Computed values

Crystal  Symmetry  experiment  Functional  Remark  Formation energy from the elements [eV atom⁻¹]
copper indium tungsten oxide CuInW$_{2}$O$_{8}$  C2/c  -  mBEEF  doubtful: it includes the strain energy of another functional's geometry  -1.96
calcium indium aluminum sulfide CaInAlS$_{4}$  Cmcm  -  GGA-PBEsol  -  -1.20
cesium potassium molybdenum bromide Cs$_{2}$KMoBr$_{6}$  Fm$\bar{3}$m  -  MACE-MPA-0 (machine-learned potential)  -  -1.46
HfZrAsP  R3m  -  HSE  doubtful: it includes the strain energy of another functional's geometry  -1.41
Ti2CrH2  I4/mmm  -  OFR2  -  -0.25
Pb$_{2}$SO  Pmc2$_{1}$  -  r²SCAN+rVV10  -  -0.82
Cd$_{5}$Se$_{4}$Te  C2/m  -  GGA-PBEsol  -  -0.42
TaPt2Se2S3Te  Cm  -  r²SCAN+D3(BJ)-ATM  -  -0.59
NbPt$_{4}$ intermetallic  I4/m  -  GGA-PBEsol  -  -0.54
MoCu$_{2}$Ag intermetallic  P4/mmm  -  GGA-PBEsol  -  0.18
magnesium mercury sulfide Mg$_{3}$HgS$_{4}$  Cmmm  -  r²SCAN  -  -1.22
sodium arsenide  Pm$\bar{3}$m  Na3As (P63/mmc): formation enthalpy -205.02 kJ/mol (single crystal, 298.15 K)  GGA-PBEsol  -  -0.24